## fluorinated anatase TiO2(101) (5.2 nm⁻² terminal F, 5.2 nm⁻² bridging F) after O→F exchange of 0.9 O nm⁻², 2 F per O, surface area of 1.16 nm² per cell
r2SCAN+rVV10 results
remark: a rebuilt layer, which a real surface needn't reach; from a provisional projection
ICOHP_avg of unbroken back bonds to F and O (pre-modification, surface Ti that bonds to 1 added F): -4.15 eV
⟨ICOHP⟩ after modification (intact back bonds to F and O, surface Ti with 1 added F): -4.37 eV